| Crystal | Case | Method | Remark | Lowest-formation-energy charge state with the Fermi level at the valence band edge of 4H-SiC [e] | Stable charge state at the CBM of 4H-SiC [e] |
|---|---|---|---|---|---|
| a C dangling bond (backed by three C, a C on a Si site of the top layer) with Sb in place of the C near the interface of SiO2 on the polar faces of 4H-SiC (model 4) | 1.1 Å into the 4H-SiC from interface 1, the Si face, (0001), of 4H-SiC against SiO2 | HISS | one site in one model; shallow levels aren't counted | 1 | 0.00 |